r2SCAN+rVV10 predicts that Na2IrO4 (P21/c) has a calculated band gap of 0.0 eV.
DD-r2SCANH with spin-orbit coupling gives NeSrTa2O6 (P4/mmm) a calculated band gap of 4.3 eV.
DFT (PBE) gives CH3B3O3 (C2) a calculated band gap of 5.2 eV.
r2SCAN meta-GGA gives CsIn5Te8 (I-4) a calculated band gap of 1.8 eV.
HSE06 hybrid DFT predicts that LuZn2GaO5 (P63/mmc) has a calculated band gap of 3.7 eV.
r2SCAN meta-GGA gives Ba2Ca2Fe4O9 (P4/mmm) a calculated band gap of 0.7 eV.
HSE06 hybrid DFT predicts that K2NbVCl6 (P-3m1) has a calculated band gap of 2.6 eV.
r2SCAN meta-GGA predicts that LaPdSb (P63mc) has a calculated band gap of 0.0 eV.